alpha-tungsten diphosphide by PBE → ΔE_f -0.4 eV per atom
cubic perovskite KMgF3 (Pm-3m) by r2SCAN+D4 → average electron effective mass 0.52 mₑ